Calculated properties

Q: What does HISS give for V_O with added H near the a-Al2O3/a-SiO2 interface (2.6 Å into the a-Al2O3 from interface 1) (remark: one site in one model; the passivant doesn't stay bonded at the defect; includes a wider rearrangement of the stack; its depth differs with its charge; the same calculation in HSE06 missed its lab check)?
A: The Fermi level above the amorphous Al2O3 VBM at which charge states +3 and +1 have equal formation energy is 3.35 eV.